Relaxed structures from a DFT study of these cases:
- bulk monoclinic (P21/c) Hf0.5Zr0.5O2; ordered alloy, clamped to the polar phase's lattice in its (001) plane, twofold axis a along the polar phase's long axis
- bulk fcc Ir; stress-free
- a shorted capacitor of monoclinic (P21/c) Hf0.5Zr0.5O2 (001) between Ir(110) electrodes; 8 cation planes thick, ordered alloy, clamped to the polar phase's lattice, twofold axis a along the polar phase's long axis, fcc Ir strained to fit the film, abrupt single-domain model

They can include metastable forms, forms that only their symmetry keeps from distorting, and reference structures, such as a clean host or a free molecule. Many lattices were held, and may come from another functional. Learned potentials proposed many of the starting structures, and made any amorphous part.

A periodic stack of film and electrode (24 Hf, 56 Ir, 96 O and 24 Zr atoms), relaxed in r2SCAN+rVV10 with its third lattice vector free:
200
Lattice="5.2453 0 0 0.0046 15.1053 0 2.2733 -4.2789 31.6188" pbc="T T T"
Hf 0.245 0.022 0.128
Zr 2.817 7.431 0.104
Zr 2.9 12.448 0.081
Zr 2.881 2.188 0.186
O 4.716 13.26 0.229
O 1.695 9.068 0.348
O 1.664 3.882 0.476
O 2.056 14.181 0.474
O 3.997 5.867 0.992
O 3.981 10.806 0.982
O 1.267 11.375 1.167
O 4.023 0.76 1.425
O 1.279 6.269 1.403
O 1.307 1.273 1.516
O 3.64 3.142 2.016
O 3.503 8.141 2.023
Zr 2.428 9.892 2.272
Zr 2.448 4.771 2.356
O 3.21 12.894 2.42
Zr 2.475 -0.32 2.516
Hf 5.056 12.086 2.61
Hf 5.06 7.015 2.728
Hf 5.076 1.949 2.885
O 0.652 13.889 2.906
O 0.885 8.72 2.963
O 0.949 3.648 3.114
O 3.951 10.487 3.645
O 3.953 5.465 3.706
O 1.373 11.037 3.826
O 3.918 0.422 3.902
O 1.389 5.977 3.971
O 1.382 0.907 4.051
O 4.421 2.741 4.746
O 4.458 7.751 4.652
O 4.604 12.676 4.747
Hf 5.49 9.514 4.868
Hf 5.464 -0.622 4.999
Hf 5.508 4.47 4.98
Zr 2.89 11.681 5.242
Zr 2.878 6.639 5.344
Zr 2.853 1.585 5.442
O 1.953 13.479 5.467
O 1.821 8.376 5.556
O 1.802 3.325 5.674
O 4.018 10.108 6.277
O 4.037 0.038 6.416
O 4.013 5.079 6.366
O 1.274 10.656 6.463
O 1.267 0.54 6.596
O 1.271 5.609 6.578
O 3.469 7.349 7.294
O 3.412 12.326 7.279
O 3.44 2.288 7.399
Zr 2.442 -1.01 7.543
Zr 2.418 9.098 7.492
Zr 2.411 4.057 7.598
Hf 5.047 11.256 7.887
Hf 5.065 1.192 8.003
Hf 5.042 6.226 7.98
O 0.774 13.038 8.094
O 0.812 2.948 8.249
O 0.838 7.965 8.184
O 3.919 9.717 8.901
O 3.901 -0.339 8.954
O 3.918 4.679 9
O 1.375 0.161 9.141
O 1.364 10.249 9.093
O 1.363 5.21 9.192
O 4.469 11.979 9.845
O 4.444 6.962 9.908
O 4.507 1.889 10.001
Hf 5.486 8.701 10.113
Hf 5.462 13.735 10.092
Hf 5.479 3.671 10.207
Zr 2.87 10.87 10.496
Zr 2.834 0.832 10.553
Zr 2.864 5.829 10.6
O 1.841 12.639 10.695
O 1.869 2.601 10.815
O 1.813 7.579 10.798
O 4.009 -0.719 11.499
O 4.01 9.318 11.514
O 4.007 4.271 11.63
O 1.239 -0.216 11.679
O 1.268 9.848 11.727
O 1.263 4.82 11.815
O 3.478 11.601 12.421
O 3.46 6.551 12.536
O 3.327 1.447 12.627
Zr 2.403 8.288 12.749
Zr 2.427 13.342 12.654
Zr 2.391 3.247 12.851
Hf 5.057 0.444 13.096
Hf 5.019 10.457 13.113
Hf 5.036 5.413 13.225
O 5.921 2.252 13.345
O 6.105 12.187 13.348
O 6.068 7.177 13.44
O 3.893 -1.086 14.043
O 3.892 8.949 14.122
O 1.358 -0.6 14.192
O 3.907 3.89 14.267
O 1.329 4.441 14.448
O 1.329 9.463 14.387
O 4.332 11.278 14.981
O 4.396 6.207 15.13
O 4.629 1.039 15.188
Hf 5.449 12.978 15.209
Hf 5.466 7.912 15.364
Hf 5.47 2.842 15.484
Zr 2.801 0.143 15.578
O 2.072 2.035 15.671
Zr 2.833 10.156 15.738
Zr 2.853 5.035 15.821
O 1.778 6.788 16.07
O 1.641 11.786 16.077
O 3.969 -1.45 16.578
O 1.253 -0.937 16.668
O 4.002 8.658 16.691
O 4.014 3.553 16.927
O 1.3 4.123 17.112
O 1.284 9.061 17.101
O 3.224 0.748 17.62
O 3.616 11.045 17.619
O 3.586 5.861 17.745
Zr 2.395 -2.365 17.909
O 5.81 1.669 17.859
Hf 5.031 -0.198 17.965
Zr 2.38 2.482 18.014
Zr 2.464 7.498 17.988
Hf 5.003 9.842 18.279
Hf 5.078 4.701 18.451
O 6.341 11.314 18.746
O 6.141 6.438 18.795
O 3.823 -1.459 19.142
O 6.476 -1.108 19.089
O 3.885 8.406 19.177
Ir 3.756 3.41 20.584
Ir 6.411 3.409 20.667
Ir 6.377 7.236 20.711
Ir 6.41 10.969 20.746
Ir 3.78 -0.318 20.795
Ir 3.766 7.238 20.815
Ir 3.776 10.996 20.835
Ir 6.406 -0.316 20.853
Ir 2.457 5.27 21.947
Ir 5.081 1.614 22.009
Ir 5.08 5.292 21.981
Ir 2.467 -2.229 22.128
Ir 5.086 -2.232 22.096
Ir 2.464 1.54 22.066
Ir 2.461 9.11 22.073
Ir 5.089 9.096 22.086
Ir 3.773 3.456 23.447
Ir 6.403 7.171 23.409
Ir 6.401 10.987 23.434
Ir 3.777 -0.322 23.484
Ir 6.39 -0.322 23.481
Ir 6.391 3.455 23.496
Ir 3.774 7.181 23.456
Ir 3.782 10.976 23.507
Ir 5.088 1.582 24.846
Ir 2.463 5.326 24.848
Ir 2.458 -2.229 24.857
Ir 5.089 -2.227 24.854
Ir 2.458 1.576 24.852
Ir 5.09 5.323 24.866
Ir 2.464 9.066 24.865
Ir 5.094 9.073 24.86
Ir 3.77 -0.326 26.205
Ir 6.407 7.195 26.217
Ir 3.775 10.971 26.227
Ir 6.408 10.971 26.23
Ir 6.397 -0.338 26.277
Ir 3.779 3.467 26.258
Ir 6.395 3.478 26.304
Ir 3.78 7.194 26.265
Ir 2.462 -2.225 27.616
Ir 5.081 -2.227 27.582
Ir 5.092 1.539 27.639
Ir 2.463 1.553 27.626
Ir 5.089 9.11 27.646
Ir 2.472 5.357 27.732
Ir 2.471 9.036 27.702
Ir 5.095 5.38 27.764
Ir 3.776 -0.347 28.877
Ir 3.786 3.411 28.897
Ir 3.772 10.968 28.918
Ir 6.391 10.966 28.858
Ir 6.387 -0.322 28.965
Ir 6.421 3.413 29.001
Ir 6.386 7.24 29.045
Ir 3.795 7.241 29.128
O 3.667 2.244 30.535
O 6.317 -3.349 30.623
O 3.726 -2.995 30.57
O 6.658 4.212 30.916
O 6.458 -0.665 30.965
Hf 2.476 5.949 31.261
Hf 2.551 0.806 31.434
